Calculated properties

| Crystal | Symmetry | Case | Functional | Volume-normalized absorption cross-section of a small spherical particle in water, averaged over λ = 400–700 nm [μm² per μm³] | Volume-normalized absorption cross-section of a small spherical particle in water, averaged over λ = 700–1350 nm [μm² per μm³] | Mean interband contribution to Im ε between 800 and 2500 nm |
|---|---|---|---|---|---|---|
| TiReTc | Cmcm | wavelength: 633, thickness: 10 | PBEsol | 6.9 | 3.8 | 38.9 |